| Formula | Space group | System | Theory | Result |
|---|---|---|---|---|
| clinocervantite (antimony tetroxide) | - | 121Sb Mössbauer spectrum | r2SCAN | average isomer shift relative to InSb 1.15 mm/s |
| YMg5Pt6 | P2/m, #10 | - | r2SCAN | atomic volume 16.5 Å³/atom |
| Rh6AuIn5 | Cmmm | - | r2SCAN | Bader partial charge averaged over Rh sites -0.54 e; Bader partial charge averaged over Au sites -0.38 e; Bader partial charge averaged over In sites 0.73 e |
| C14H12BrNO4 | C2 | - | r²SCAN+rVV10 shifted to the HSE06 gap | absorption threshold for vertical transitions at α = 1 μm⁻¹ 4.60 eV; theoretical optical absorption onset relative to E_g 0.03 eV; absorption threshold for vertical transitions at α = 10 μm⁻¹ 4.66 eV; linear absorption coefficient (direct transitions, 589 nm) 0.00 per μm; ideal solar conversion efficiency of a 0.5 micron thick PV cell without phonon-assisted absorption 0.0 % |
| SrAu2Sn | P63/mmc, #194 | - | r2SCAN | shear modulus 21.3 GPa; Young's modulus 56.3 GPa; Poisson's ratio ν 0.32; density 9.88 g/cc; bulk modulus of elasticity 46.8 GPa; elastic anisotropy index Aᵁ 0.64 |
| Y2PtAg | P21/m, #11 | - | r2SCAN | spectral width of the indefinite-permittivity range 0.00 eV; interband ε_2 averaged over 800–2500 nm 39 |
| Mo4CrSi3 | I4/mcm | - | r2SCAN | distance between nearest chromium atoms 2.40 Å; distance between nearest silicon atoms 2.40 Å; minimum chromium–silicon bond distance d_min 2.50 Å; minimum molybdenum–silicon bond distance d_min 2.55 Å |
| BaRh | R-3m, #166 | - | r²SCAN+rVV10 | ε′(633 nm) 1.9; absorptive part ε_2 of the complex permittivity for 633 nm light 12 |
| Ru2InSi | P4/mmm | - | r2SCAN | elastic stiffness C11 389 GPa; elastic stiffness C12 123 GPa; elastic stiffness C13 164 GPa; elastic stiffness C33 265 GPa; elastic stiffness C44 94.3 GPa; elastic stiffness C66 82.0 GPa |
| RbAgMnCl4 | P21/m | - | r²SCAN+U+rVV10 | theoretical bandgap energy 3.47 eV |
| PrPmO2S | P3m1, #156 | - | r2SCAN | m_e* in the ab plane 0.61 m₀; electron effective mass m_e* along the c direction 0.84 m₀ |
| C20H20MnN2O8 | P-1, #2 | - | r²SCAN+rVV10 | bulk modulus divided by modulus of rigidity 2.45; longitudinal speed of sound 4.47 km/s; transverse elastic wave velocity v_t 2.30 km/s; mean acoustic wave velocity 2.57 km/s; Debye characteristic temperature 370 K; minimal lattice thermal conductivity (k_min) 1.2 W/m·K |
| SrPd4Ag2 | I4/mmm, #139 | - | r2SCAN | reflectivity at 450 nm 42 %; reflectivity at 550 nm 46 %; reflectivity at 633 nm 50 %; reflectivity at 650 nm 50 % |
| Na3Cr3SnSe8 | R-3m, #166 | - | r2SCAN | E_above_hull 2 meV atom⁻¹; cohesive energy (E_coh) 3.46 eV atom⁻¹; density 4.80 g/cc; formation energy E_f calculated with spin–orbit coupling (SOC) -0.975 eV atom⁻¹ |
| Cu5ZnP | P4/mmm | - | r2SCAN | DOS at the Fermi level 0.33 per eV per atom |
| CsPbPdF6 | Imma | - | r2SCAN | conduction-band density-of-states effective mass 2.8 m₀; effective density of states for electrons at room temperature 1.1e+20 per cm³; E(next same-spin CB) − E(lowest CB) 0.09 eV; effective mass (holes) 1.6 m₀; density-of-states mass m_d* for holes 3.0 m₀; effective valence band density of states (300 K) 1.3e+20 per cm³ |
| NaNpTaO6 | P-31c, #163 | 237Np Mössbauer spectrum | r2SCAN | Np isomer shift δ (vs. NpAl2) -58 mm/s |
| TaMo6 | R-3 | - | r2SCAN | bulk modulus B 263 GPa |
| NaBa2ReN4 | P21/m | - | r2SCAN | principal component of the electric field gradient at the sodium site -0.73 ×10²¹ V/m²; quadrupole asymmetry parameter for sodium 0.41; absolute value of the nuclear quadrupole coupling constant of sodium 1.83 MHz; maximum sodium nuclear quadrupole resonance (NQR) frequency 0.941 MHz; principal component of the electric field gradient at the rhenium site 5.02 ×10²¹ V/m²; quadrupole asymmetry parameter for rhenium 0.34 |
| VWSn | I4/mmm | - | r2SCAN | d(log moment)/d(log volume) 2.58; bulk modulus of elasticity 151 GPa |
| Ra2Os7O18 | P-1, #2 | - | r2SCAN | average Bader volume per Ra atom 25.5 Å³; average Bader volume per Os atom 11.2 Å³; average Bader volume per O atom 11.5 Å³ |
| orthorhombic lutetium molybdate | - | - | r2SCAN | O 2p electron count per atom (filled states) 4.8; O 2p-band center vs. VBM (occupied states) -1.67 eV |
| Mg4Pt3Au | R-3m, #166 | - | r2SCAN | DOS at the Fermi level 0.32 per eV per atom |
| Mn2Co4GaGe | R-3m, #166 | - | r2SCAN | local magnetic moment on Mn 3.05 Bohr magnetons; local magnetic moment on Ga -0.08 Bohr magnetons; local magnetic moment on Ge -0.05 Bohr magnetons |